First-principles data

[DFT (PBEsol)] OH-terminated α-cristobalite SiO2(101) with 4.9 single Si-OH groups per nm², band of the O-H stretch of OH bonded to Si (one mode per cell) at the reacting site before the step Ta-O-H* + HfCl4 → Ta-O-HfCl3* + HCl (earlier: TaCl5 binds at O-H and loses Cl as HCl, then H2O replaces the grafted group's Cl with OH, releasing HCl (four times)), A_cell = 1.6 nm²: d_avg of the bonds involved in the stretching mode = 0.979 angstrom